R-phase BiFeO3, start: r²SCAN by G0W0 from r²SCAN → r2SCAN+G0W0 band gap 2.85 eV, spin-conserving Eg^dir (G0W0/r²SCAN) 2.91 eV, CBM spin splitting (G0W0, r²SCAN starting point) 0.00 eV, VBM spin splitting from G0W0 with an r2SCAN starting point 0.00 eV
CaCu3Sn4O12 (Im-3, no. 204), start: r²SCAN by G0W0 from r²SCAN → r2SCAN+G0W0 band gap 3.02 eV, spin-conserving Eg^dir (G0W0/r²SCAN) 3.02 eV, CBM spin splitting (G0W0, r²SCAN starting point) 0.08 eV, VBM spin splitting from G0W0 with an r2SCAN starting point 0.49 eV
NiSnF4 (P-1, no. 2), start: r²SCAN by G0W0 from r²SCAN → r2SCAN+G0W0 band gap 5.87 eV, spin-conserving Eg^dir (G0W0/r²SCAN) 5.87 eV, CBM spin splitting (G0W0, r²SCAN starting point) 0.00 eV, VBM spin splitting from G0W0 with an r2SCAN starting point 0.00 eV